Computed values

crystal & space group & functional & result \\
\hline
CsBS$_{2}$ & R-3c & r2SCAN+rVV10 & average QTAIM atomic volume of Cs 39.2 Å3; average QTAIM atomic volume of B 4.9 Å3; average QTAIM atomic volume of S 36.9 Å3 \\
SiSCl & P-1 & r2SCAN+rVV10 & average QTAIM atomic volume of Si 9.0 Å3; average QTAIM atomic volume of S 35.8 Å3; average QTAIM atomic volume of Cl 33.8 Å3 \\
Li3PuSe3 & R-3 & r²SCAN & average QTAIM atomic volume of Li 3.9 Å3; average QTAIM atomic volume of Pu 21.7 Å3; average QTAIM atomic volume of Se 42.3 Å3 \\
Y8NiAg2 & C2/m & r²SCAN & average QTAIM atomic volume of Y 22.2 Å3; average QTAIM atomic volume of Ni 39.3 Å3; average QTAIM atomic volume of Ag 40.5 Å3 \\
C$_{19}$H$_{14}$F$_{2}$O$_{5}$ & P-1 & r2SCAN+rVV10 & average QTAIM atomic volume of C 9.2 Å3; average QTAIM atomic volume of H 6.4 Å3; average QTAIM atomic volume of O 15.1 Å3; average QTAIM atomic volume of F 14.8 Å3 \\
Na$_{3}$La$_{2}$NpSe$_{6}$ & C2/m & r2SCAN+rVV10 & average QTAIM atomic volume of Na 9.8 Å3; average QTAIM atomic volume of La 21.9 Å3; average QTAIM atomic volume of Np 22.2 Å3; average QTAIM atomic volume of Se 39.2 Å3 \\
NiGa$_{2}$O$_{4}$ & R3m & r2SCAN+U & average QTAIM atomic volume of Ni 9.6 Å3; average QTAIM atomic volume of Ga 7.4 Å3; average QTAIM atomic volume of O 11.8 Å3 \\
C$_{4}$H$_{10}$Al$_{3}$FNO$_{13}$P$_{3}$ & P-1 & r2SCAN+rVV10 & average QTAIM atomic volume of F 13.8 Å3 \\